Calculated properties

Crystal & Space group & System & Functional & Heat of solution of V [eV] & Heat of solution of V at saturation [eV] & Change of volume by one atom of V [Å³] \\
\hline
CsCl-type RuSi & Pm-3m & dilute V solute & r²SCAN & -0.96 & 0.31 & 2.1 \\
Co3Ga & No. 194 & vanadium dissolved at low concentration & r²SCAN & -0.30 & 0.60 & -2.1 \\
Hf3Zr2N4 & No. 12 & vanadium dissolved at low concentration & r²SCAN & 1.00 & 1.17 & -4.8 \\
ZrMoN & No. 129 & vanadium dissolved at low concentration & r²SCAN & -0.67 & 0.39 & -5.4 \\
MnCo8 & I4/mmm & dilute V solute & r²SCAN & -0.22 & 0.18 & -0.5 \\